Simulation summary

Within r2SCAN, NiMgB₄ (space group Pbam) is found to have a mean net atomic charge of Mg from Bader analysis of 1.72 e, a mean net atomic charge of Ni from Bader analysis of 0.25 e and a mean net atomic charge of B from Bader analysis of -0.49 e.
Within r2SCAN+rVV10, C₉H₄I₂OS₂ (space group P2₁/c) is found to have a mean net atomic charge of C from Bader analysis of -0.05 e, a mean net atomic charge of H from Bader analysis of 0.13 e, a mean net atomic charge of O from Bader analysis of -1.19 e, a mean net atomic charge of S from Bader analysis of 0.34 e and a mean net atomic charge of I from Bader analysis of 0.23 e.
InZr₂Hf (space group P4/mmm) was studied in r2SCAN, where its real permittivity ε′ at 633 nm equals -4.4 and its imaginary part of the dielectric function at 633 nm equals 22.
CoMgSi₂O₆ (space group C2/c) was studied in r2SCAN+U, where its electron DOS effective mass equals 26 m0, its electron effective density of states (Nc) at 300 K equals 3.3e+21 cm⁻³, its energy of the next same-spin conduction band above the lowest conduction band equals 0.00 eV, its mh equals 12 m0, its hole density-of-states effective mass equals 10 m0 and its effective valence band density of states (300 K) equals 8e+20 cm⁻³.
Within r2SCAN+rVV10, USc₃K₃Se₈ (space group R-3m) is found to have an E_above_hull of 6 meV atom⁻¹, a cohesive energy Ec of 4.68 eV/atom and a mass per unit volume of 4.45 g/cm^3.
Within r2SCAN, Zn₂PtMgBa (space group Imm2) is found to have a hyperbolic spectral bandwidth Δ(ħω) of 0.00 eV and a ⟨ε2^inter⟩ (800–2500 nm) of 48.
CuSrBaSi₃ (space group Fmmm) was studied in r2SCAN, where its absorption cross section per unit volume of a small sphere in water from 400 to 700 nm equals 11 μm²/μm³ and its absorption cross section per unit volume of a small sphere in water from 700 to 1350 nm equals 5.9 μm²/μm³.
Within r2SCAN+rVV10, PtNb₂Se₄S₂ (space group C2/m) (remark: metallic, and in good metals electrons carry most of the heat) is found to have a K/G of 1.86, a speed of longitudinal sound waves of 3.39 km s⁻¹, a transverse sound velocity of 1.90 km s⁻¹, a mean sound speed of 2.11 km s⁻¹, a θD of 227 K and a κ_min of 0.52 W/m·K.
In₂AgMg (space group R-3m) was studied in r2SCAN, where its absorption cross section per unit volume of a small sphere in water from 400 to 700 nm equals 7.3 μm²/μm³ and its absorption cross section per unit volume of a small sphere in water from 700 to 1350 nm equals 2.0 μm²/μm³.
In₃YLa₅ (space group P6₃/mcm) was studied in r2SCAN, where its bulk modulus equals 39 GPa.
In₈CuMg₂ (space group P4/mmm) was studied in r2SCAN (remark: metallic, and in good metals electrons carry most of the heat), where its K/G equals 6.16, its speed of longitudinal sound waves equals 2.99 km s⁻¹, its transverse sound velocity equals 1.09 km s⁻¹, its mean sound speed equals 1.24 km s⁻¹, its θD equals 129 K and its κ_min equals 0.35 W/m·K.
Within r2SCAN, Li4IrTcO6 (space group C2) is found to have a magnetization of 0.22 T.